Calculated properties

crystal, space group, system, method, remark, γ_surf [J m⁻²]
V4Mo5 (100) surface, "I4/mmm, #139", 9.1 Å thick, vdW-DF-cx, doubtful: it includes the strain energy of another functional's geometry, 3.86
TiNb (110) surface, "I4/mmm, #139", 4.9 Å thick, r2SCAN+SOC, -, 1.99
Ho2SbO2 (100) surface, "I4/mmm, #139", 3.8 Å thick, PBEsol, -, 0.86
Ag4Al5 (100) surface, "I4/mmm, #139", 17.1 Å thick, LDA, doubtful: it includes the strain energy of another functional's geometry, 1.07
Mn3Fe5 (11-20) surface, "R-3m, #166", 6.1 Å thick, MEAM (force field), -, 2.03
Sc8InS4, I4/m, "(101) surface, 6.9 Å film", HSE06, doubtful: it includes the strain energy of another functional's geometry, 1.27
FeNi6 (100) surface, "I4/mmm, #139", 3.7 Å thick, EAM (force field), -, 2.04
Li2AcBS4 (100) surface, "I-42m, #121", 9.5 Å thick, MS0, doubtful: it includes the strain energy of another functional's geometry, 0.74
SrRhZn (100) surface, "P4/nmm, #129", 6.7 Å thick, PET-OMAD-S (machine-learned potential), -, 0.90
zircon-type ScVO4 (110) surface, "I41/amd, #141", 12.0 Å thick, PBEsol, -, 0.76
InGa4Al (100) surface, "C2/m, #12", 13.5 Å thick, HSE06, doubtful: it includes the strain energy of another functional's geometry, 0.46
Gd2AgZn (110) surface, "P4/mmm, #123", 10.1 Å thick, PBEsol, -, 1.10
SrHN (100) surface, "Cmcm, #63", 12.9 Å thick, LDA, doubtful: it includes the strain energy of another functional's geometry, 0.57
CaAg2Ga (10-10) surface, "R-3m, #166", 3.9 Å thick, HSE06, doubtful: it includes the strain energy of another functional's geometry, 0.81
Ti3Sb, Pm-3m, "(311) surface, 12.4 Å film", PET-OMat-S (machine-learned potential), -, 1.43
Pt2Ni3Al5, P4/mmm, "(110) surface, 4.2 Å film", HISS, doubtful: it includes the strain energy of another functional's geometry, 1.63
CsAsF4 (100) surface, "C2, #5", 7.6 Å thick, r2SCAN-L, doubtful: it includes the strain energy of another functional's geometry, 0.10
MgScAu2, P63/mmc, "(11-20) surface, 11.3 Å film", optPBE-vdW, doubtful: it includes the strain energy of another functional's geometry, 1.19
MoSi2-type Au2Al, I4/mmm, "(101) surface, 12.4 Å film", r2SCAN+SOC, -, 1.27
Hf5AlPb2, I4/mcm, "(101) surface, 7.4 Å film", PET-MAD-S 1.6 (machine-learned potential), -, 1.70
SrPtZn (010) surface, "Pnma, #62", 6.7 Å thick, PBEsol, -, 0.96
LaIr2Ge2, P4/nmm, "(100) surface, 8.5 Å film", HSE06, doubtful: it includes the strain energy of another functional's geometry, 1.43
orthorhombic GdVO3 (001) surface, -, 7.9 Å thick, PET-OMat-S (machine-learned potential), not the ground state, 1.31
Mg2IrAl3 (10-10) surface, "P63/mmc, #194", 13.6 Å thick, PBEsol, -, 1.02
Ti3Fe2Al (101) surface, "P4/mmm, #123", 11.1 Å thick, MS0, doubtful: it includes the strain energy of another functional's geometry, 2.50
Sc2O (101) surface, "I41/amd, #141", 11.9 Å thick, PBEsol, -, 1.68
GaBAs2, P3m1, "(11-20) surface, 3.7 Å film", r2SCAN, -, 0.40
Ca2GaAl2 (010) surface, "C2/m, #12", 4.5 Å thick, r2SCAN, -, 0.90
HT-TiPtGe (001) surface, "Pnma, #62", 3.7 Å thick, HSE06, doubtful: it includes the strain energy of another functional's geometry, 1.92
Be4B (100) surface, "P4/nmm, #129", 10.0 Å thick, BEEF-vdW, -, 2.20
MoPtPd, Imm2, "(110) surface, 11.2 Å film", EAM (force field), -, 1.80
MgScCu2Ga2 (11-20) surface, "P-3m1, #164", 8.5 Å thick, HSE06, doubtful: it includes the strain energy of another functional's geometry, 1.40